triclinic FeCoRbF$_6$ (P-1) / r2SCAN+U / m*$_h$,a: 3.4 m₀ / hole mass 22° off the (010) normal: 25 m₀